Computed values

When a rearranged fluorinated ($\bar{1}$11)-oriented monoclinic HfO$_{2}$ surface with F, after adsorption of 1.5 × 10¹⁴ HF molecules/cm² (A = 1.31 nm² per surface cell) is calculated with r²SCAN+rVV10 (remark: a rebuilt layer, which a real surface needn't reach; from a provisional projection), the mean ICOHP of the intact back bonds to Hf before the modification (lifted surface O bonded to 2 H of the added atoms) is -6.22 eV and the mean ICOHP of the intact back bonds to Hf after the modification (lifted surface O bonded to 2 H of the added atoms) is -3.75 eV.